Computed values

Formula, Symmetry, System, Method, Remark, Result
La2YLuO6, R3, -, OFR2, -, hole effective mass (harmonic mean over directions) 1.610 m₀; excess enthalpy over a mechanical mixture of R-3 LaLuO3 and R-3 LaYO3 0.264 meV/atom
TiTaC, P3m1, -, r2SCAN, -, unit cell dimension a 3.078 Å; cell length c 4.916 Å
InGaSSe, Pmn21, "(100) facet, thickness t = 9.7 Å", HISS, -, computed band gap 2.00 eV
SnGe5Se3Te3, Cm, -, SCAN+rVV10, doubtful: it includes the strain energy of another functional's geometry, formation energy from the elements -0.13 eV per atom
HfV2Ag2, Cmcm, -, MACE-MPA-0 (machine-learned potential), doubtful: the cell and its end members may not have kept one structure, excess enthalpy over a mechanical mixture of I4/mmm V3Ag2 and I4/mmm Hf3Ag2 -20.84 meV/atom
CaMgAu2, -, "(10-10) film, ca. 9 Å thick, in the ordered crystal's own setting", LDA, -, N(E) within ~0.2 eV of E_F 0.421 states/eV per atom
CaRuGa2, R-3m, -, r2SCAN, -, N(E) within ~0.2 eV of E_F 0.408 states/eV per atom; Fermi-surface average of v_F 5.983 10⁵ m/s
Mg3Ir2PdIn3, -, "(10-10) film, thickness t ≈ 13 Å (ordered-cell indices), Hg substitution at the outermost In sites", HSE06, -, work function 4.12 eV
Au3CuIn, -, "(100) film, ca. 8 Å thick, in the ordered crystal's own setting", HSE06, -, work function 4.46 eV
Au3Ag2In2, P-1, -, PBEsol, doubtful: it relaxed to a cell whose proportions differ from the given one's by over 8%, atomic volume 18.1 Å^3/atom
CaScCu2Ga2, P-3m1, -, r2SCAN+D3(BJ)-ATM, -, formation energy from the elements -0.51 eV per atom
PuBr3, Cmcm, -, rVV10+SOC, -, largest on-site spin moment 4.731 μ_B; maximum absolute local orbital moment 2.939 μ_B
Y8IrZn2, C2/m, "(100) facet, thickness t = 8.4 Å", PBEsol, -, specific surface energy 1.26 J/m^2
MnPtCo2Ni4B8, Cm, -, LAK, -, N(E) within ~0.4 eV of E_F 0.389 states/eV per atom
PtAg5, P-62m, -, PBEsol, -, C33 226.4 GPa; C44 33.34 GPa; ν_H 0.367; polycrystalline P-wave velocity 3.942 km/s; isotropic aggregate V_S 1.804 km/s; elastic Debye temperature θ_D 238.6 K
WTiSiC3, P3m1, "(11-20) facet, thickness t = 4.7 Å", PBEsol, -, specific surface energy 2.05 J/m^2